r2SCAN gives the (213) surface of Li2MoSiN4 in I-4 a surface energy per unit area of 1.63 J/m2.
r2SCAN predicts that MgZnSiO4 in Imma has a magnetic moment of 0.00 μB per atom.
r2SCAN predicts that Ti2NbCN2 in P-3m1 has an incompressibility of 298 GPa.
HSE06 with spin-orbit coupling where it matters, at 300 K predicts that PaNb3O10 in P6/mmm has a hole density-of-states effective mass (HSE06) of 3.60 m₀.
r²SCAN, static, by perturbation theory predicts that (PH4)Cl·3HF in P1 has a powder average of the second-order non-linear coefficient d at zero frequency of 1.37 pm/V and a maximum static SHG coefficient for parallel polarizations of 2.35 pm/V.
r2SCAN predicts that TaTi3HfN5 in Cm has a logarithmic moment ω_log of the Eliashberg spectral function at the r2SCAN level of 21.5 meV, a clean-limit London penetration depth of 45 nm, a clean-limit coherence length (r2SCAN) of 31 nm, a superconducting gap variation over the Fermi surface (r2SCAN) of 92 % and a r2SCAN-calculated λ × mean-squared phonon energy of 965 meV².
r2SCAN predicts that a (0001)-oriented Ir2B surface in P63/mmc has a work function Φ of 5.21 eV.
r2SCAN gives WGd6O12 in R-3 a calculated density of 8.18 g cm⁻³, an E_compound − E_competing phases of -19 meV atom⁻¹ and an E_coh of 7.00 eV/atom.